When Ru$_{3}$Cu (P4/mmm) is calculated with r²SCAN, the density of states within about 0.2 eV of the Fermi level is 1.201 states/eV per atom and the mean Fermi velocity is 4.075 10⁵ m/s.
We ran PBEsol on B2 AgMg (Pm$\bar{3}$m) (biaxially strained by +2.4% in the (110) plane) and found that its density of states within about 0.2 eV of the Fermi level is 0.282 states/eV per atom, its mean Fermi velocity is 12.69 10⁵ m/s, its Drude plasma energy (mean over directions) is 8.425 eV, its resistivity times mean free path, ρλ (mean over directions) is 9.220 10⁻¹⁶ Ω m² and its mean in-plane stress, positive in tension is 3.020 GPa.
We ran r²SCAN on NbZr$_{2}$HfN$_{4}$ (I$\bar{4}$m2) and found that its density of states within about 0.2 eV of the Fermi level is 0.384 states/eV per atom, its shear modulus (Hill average) is 156.1 GPa, its Young's modulus (Hill average) is 394.9 GPa, its elastic constant C11 is 598.9 GPa, its elastic constant C12 is 122.4 GPa and its elastic constant C13 is 120.3 GPa.
We ran LDA on Heusler InCu$_{2}$Y (Fm$\bar{3}$m) and found that its density of states within about 0.2 eV of the Fermi level is 0.327 states/eV per atom and its mean Fermi velocity is 6.894 10⁵ m/s.